Simulation summary

We ran PBEsol ΔSCF on r2SCAN+rVV10 geometries on a surface O atom (bonded to H and Si, and to In of the adsorbate; donating an H bond to O; 0.2 Å below the adsorbate-free surface's top heavy atom) beside intact adsorbed InMe3 on (101) surface of α-cristobalite SiO₂ with a single-silanol density of 4.9 nm⁻² (adsorbed at an areal density of 0.61/nm²) (remark: its lab check passed, but had no case like this) and found that its O 1s XPS peak position on a binding-energy scale zeroed at the adsorbate-free surface's vacuum level and calibrated with one measured line is 538.67 eV and its O 1s relative binding energy (substrate line set to zero) is 0.73 eV.
We ran r2SCAN meta-GGA on substitutional Li on the In site (Li_In) in rhombohedral ZnInGaO₄ in #160 (ordered cell, defect charge -2) (remark: rough, as an atom is too loosely held to be harmonic) and found that its Li–O bond-stretching force constant (3 nearest O neighbours) is -0.6 eV/Å² and its radial spring constant between lithium and the 4th to 6th closest oxygen atoms is -0.7 eV/Å².